Computed values

r2SCAN predicts that the (11-20) surface of YGaGe (P3m1) (8.2 Å film) (remark: doubtful: the cells may differ in a second way, such as a distortion that only some of them made, so their differences needn't come from the stated change) has a specific surface energy of 0.94 J/m2.
PBEsol predicts that the (112̄0) hexagonal TaMo₂C surface (P6₃/mmc) (6.0 Å film) (remark: doubtful: the cells may differ in a second way, such as a distortion that only some of them made, so their differences needn't come from the stated change) has a D(E) averaged from about 0.2 eV below to about 0.2 eV above EF of 0.831 states/eV per atom.
HSE06 gives substitutional Se on the O site (site 1 of 9) in monoclinic Zn₃BPO₇ (Cm) (1 in 28) a substitutional energy of 3.85 eV.
r2SCAN predicts that substitutional Hf on the Ti site in rhombohedral Ti₃Ni₄ (R3̄) (1 in 12) has a D(E) averaged from about 0.4 eV below to about 0.4 eV above EF of 0.750 states/eV per atom.
PBEsol predicts that substitutional Pd on the Rh site (8-fold site) in rhombohedral ScRh₄Ga₃ (R3̄m) (1 in 16) has a substitutional energy of 0.43 eV.
N12 gives Ru substituting for Ta in Ta2Si (I4/mcm) (1 in 16) a D(E) averaged from about 0.4 eV below to about 0.4 eV above EF of 0.606 states/eV per atom.
r2SCAN+rVV10 predicts that substitutional P on the S site (site 1 of 2) in bowieite (rhodium(III) sulfide) (1 in 24) has a substitutional energy of 0.70 eV.
r2SCAN gives a neutral Al vacancy (site 1 of 2) in orthorhombic InAl₃P₂As₂ (Amm2) (32-atom cell) an average outward displacement of the defect's nearest neighbors of -0.507 angstrom and a largest atomic shift in the host crystal of 1.996 angstrom.
r2SCAN predicts that YScHf2P4 (P2/m) has a D(E) averaged from about 0.4 eV below to about 0.4 eV above EF of 0.323 states/eV per atom.
optB88-vdW predicts that trigonal CsSrBiBr₆ (P312) has an electron effective mass m* of 1.12 m_0.
HSE06 gives the (100) monoclinic Nb₈V₂Mo surface (C2/m) (7.5 Å film) (remark: doubtful: it includes the strain energy of another functional's geometry) a specific surface energy of 2.69 J/m2.
HSEsol gives Sr4SeTe3 (Cmmm) a theoretical band gap Eg of 2.42 eV.
r2SCAN+SOC predicts that substitutional Pt on the Pd site (4-fold site) in orthorhombic Y₂Pd₃AgAl₄ (C222) (1 in 9) (remark: doubtful: it includes the strain energy of another functional's geometry) has a substitutional energy of -0.57 eV.
r2SCAN gives rhombohedral CdAlAsSe (R3m) an a-axis lattice constant of 4.120 angstrom, a unit-cell edge length c of 20.74 angstrom, a theoretical density of 4.793 g/cm³, a nearest-neighbor distance averaged over all atoms of 2.482 angstrom and an Al–neighbour distance averaged over the 4 closest atoms of 2.469 angstrom.
SG4 predicts that monoclinic Nb₂S (C2/m) (remark: doubtful: it includes the strain energy of another functional's geometry) has a ΔEf of -0.74 eV atom⁻¹.
r2SCAN gives the (010) orthorhombic NbPtSi surface (Pnma) (7.6 Å film) a nearest-neighbor distance averaged over all atoms of 2.477 angstrom, a slab thickness d between the centres of the outermost atoms of 5.993 angstrom and a shortest nearest-neighbor distance of 2.370 angstrom.
HSE06 gives the (010) surface of Ir5Rh4 (Immm) (8.1 Å film) a theoretical band gap Eg of 0.00 eV.
LDA gives the (100) surface of YNiCuSi2 (I-4m2) (9.8 Å film) (remark: doubtful: it includes the strain energy of another functional's geometry) a specific surface energy of 2.09 J/m2.
HSE12 predicts that orthorhombic InGaAlSb₃ (Amm2) has a D(E) averaged from about 0.4 eV below to about 0.4 eV above EF of 0.251 states/eV per atom.
HSE12s gives the (001) GdFeO3-type YVO₃ surface (5.2 Å film) a net magnetic moment μ of 0.40 μB/atom.
r2SCAN+rVV10+SOC predicts that ZrTaSi (P4/nmm) has a D(E) averaged from about 0.4 eV below to about 0.4 eV above EF of 0.411 states/eV per atom.
PBEsol+DMFT gives a (10-10) film of Ti₆SnSb₂ (about 12 Å thick (on the ordered crystal's own axes), with Hf for the outermost Ti) a largest lasting magnetic moment of any d shell in the paramagnetic regime of 0.417 μ_B, a maximum equal-time d-shell moment of 1.706 μ_B and a mass enhancement m*/m of 1.238.
PBEsol predicts that tetragonal MoRuAl (I4mm) has a cell volume per atom of 14.0 Å^3/atom.
r2SCAN gives the (010) surface of Zn5SeTe4 (Cm) (6.4 Å film) a specific surface energy of 0.35 J/m2.